Formula & Symmetry & Method & max(me*, mh*)/min(me*, mh*) from r2SCAN mean effective masses \\
\hline
cubic WZnBa2O6 & #225 & derived from a calculation of effective masses (r2SCAN on HSE06's structure, without spin-orbit coupling) & 1.49 \\